Simulation summary

formula  case  functional  remark  NQCC C_Q for ¹⁷O [MHz]
InGaZnO4 in the amorphous phase  O atom (bonded to 2 In, 1 Ga and 1 Zn; 3.24 Å from the defect) at interstitial H (charge -1; as a hydroxyl; nearest metals Zn at 2.4 Å, Zn at 2.5 Å, In at 2.6 Å, Zn at 3.0 Å and Ga at 3.4 Å)  LAK on r2SCAN geometries  such values missed their lab check; a learned potential made the glass; metals trap two of the electrons, and in HSE06 such forms are almost never as stable as charge +1; the sign means little, as η is near 1  -2.25